Simulation summary

* a-SiO2 with an OH site density of 4.1 sites/nm², reaction O-H* + AlMe3 → O-AlMe2* + CH4 (AlMe3 = trimethylaluminium) at a full inhibitor layer of acetic acid (bound by AcOH + OH* → C2H3O2* + H2O; 3.4 per nm²), lateral cell area: 1.45 nm²: r²SCAN+rVV10 (remark: not checked against measurements; one patch of a glass that a learned potential made; the slab has a lower form) TS energy relative to separated reactants -0.21 eV, barrier height measured from the adsorbed state 1.04 eV, ΔETS = ETS(with inhibitor) − ETS(without inhibitor), best site on each surface 0.70 eV, final-state energy with products adsorbed, relative to reactants at infinite separation -2.67 eV, E(separated products) − E(separated reactants) -2.50 eV